First-principles data

Formula; Symmetry; System; Functional; Remark; Result
ScSb₃Te₆; R-3m, No. 166; Sn-on-Sb substitution; the study of a defect (r2SCAN+rVV10, along one configuration coordinate); -; acceptor-related photoluminescence bandwidth (room temperature) 0.16 eV
Cs₂SiSe₄; C2/m, No. 12; -; r2SCAN; -; "mass density 3.96 g cm⁻³; decomposition energy (negative if stable) -24 meV per atom; cohesive energy of the solid 3.35 eV/atom"
alpha-CdP₂; -; -; r2SCAN+rVV10; -; "shear modulus 30 GPa; modulus of elasticity 77 GPa"
Mg₄Hg₁₁MoSe₁₆; Fmm2, No. 42; -; HSE06; -; theoretical band-gap energy 0.0 eV
Zr₈Nb₇InC₁₆; P-1, No. 2; -; r2SCAN; -; theoretical band-gap energy 0.0 eV
Mg₄V₂O₉; P-3c1, No. 165; -; HSE06; -; theoretical band-gap energy 3.5 eV
InRe₄C₁₄O₁₄I₃; C2/c, No. 15; (001) surface; r2SCAN+rVV10; -; γ_surf 0.1 J/m2
Zr₃ZnN; Cmcm, No. 63; -; r2SCAN; -; incompressibility 141 GPa
Zr₂TaRu₅B₂; P4/mbm, No. 127; -; r2SCAN; -; "mass density 10.71 g cm⁻³; decomposition energy (negative if stable) -77 meV per atom; cohesive energy of the solid 7.04 eV/atom; N(EF) 0.26 per eV per atom"
Ba2MgCl6; P21/c; -; G0W0 with the Bethe-Salpeter equation (from r2SCAN); -; "theoretical G0W0+BSE optical gap 7.89 eV; energy of the lowest-lying direct excitonic state at the G₀W₀+BSE level 7.89 eV; theoretical Eb of the optical-gap exciton 0.65 eV"
HfTi₃N; C2/m, No. 12; -; r2SCAN; -; volume 16 Å^3/atom
RbInSb; C2/m, No. 12; -; r2SCAN+rVV10; -; "crystal elongation from the Wulff construction 1.1; equilibrium crystal shape (ECS) flatness 1.64; Wulff area ratio A_{hkl}/A_total for the dominant form 36 %; average surface energy γ_avg of the Wulff particle 0.37 J/m2; nanoparticle formation energy (size 5 nm) -0.398 eV/atom; sphericity of the equilibrium crystal shape 0.88"
Cs8Mg4MoO4(SeO4)7·24H2O; P1; -; r2SCAN; -; volume 12 Å^3/atom
α-Bi₂O₂(SeO₃); -; -; r2SCAN+rVV10; -; incompressibility 51 GPa
CaInBr₃; Cmcm, No. 63; -; the study of doping limits (r2SCAN+rVV10, against HSE06's band edges); -; n-type doping limit below the conduction band minimum 1.75 eV
Ca4Sb2S; I-42d; -; r2SCAN+rVV10; -; formation energy -1.5 eV/atom
LaIrSi3; I4mm; -; r2SCAN; -; "ħω_p (minimum over directions) 4.00 eV; intraband plasma frequency maximised over crystal directions 4.07 eV; plasma frequency along the a axis 4.00 eV; Drude plasma frequency for E ∥ b 4.00 eV; c-axis plasma frequency 4.07 eV; Fermi velocity (RMS average) 6.03 10⁵ m/s"
Sr4Ca3Co4Sn(PO4)8; P1; carriers: holes; HSE06 with spin-orbit coupling where it matters, at 300 K; without spin-orbit coupling; hole density-of-states effective mass (HSE06) 9.63 m_0
HfNi₃Si₂; C2/m, No. 12; (100) surface; r2SCAN; on the second side of (100), nearest to Hf and Ni; "ΔE‡_diss(H₂O*, r²SCAN) 0.33 eV; DFT-r2SCAN transition-state energy for bond cleavage in H₂O -0.9 eV"
Ti2Cu; I4/mmm; (103) surface; r2SCAN; -; γ_surf 2.1 J/m2
SrCoRuO₅; P2₁/c, No. 14; -; r2SCAN; -; volume 12 Å^3/atom
CdGeO₃; C2/c, No. 15; -; HSE06; -; theoretical band-gap energy 3.3 eV
Tl₄SiS₄; Cc, No. 9; neutral Si-site vacancy; r2SCAN; -; change in total supercell magnetisation on introducing a vacancy 0.00 Bohr magnetons
Ti₄WC₅; R-3m, No. 166; neutral C-site vacancy; r2SCAN; -; change in total supercell magnetisation on introducing a vacancy 0.00 Bohr magnetons